Calculated properties

Q: What does PW91 give for a (100)-oriented film of Pt2GeSi (t_film ≈ 8 Å, surface ∥ parent {110}_tet, Sn replacing the outermost Ge)?
A: The work function is 4.34 eV.